Crystal & Space group & Theory & ΔE_mix vs. C222 GeHf2O6 and C222 ZrHf2O6 [meV per atom] \\
\hline
ZrGeHf4O12 & I222 & GGA-PBE & -0.118 \\